Formula  Case  Theory  Remark  Vertical emission energy if radiative (electron capture at charge -2) [eV]  Vertical photoionization energy (electron release from charge -3) [eV]
monoclinic hafnia  gold substituting for hafnium, net spin 1 μB at charge -2 and 0 μB at charge -3  HISS  it has rearranged away from the named sites; such values missed their lab check  0.54  4.62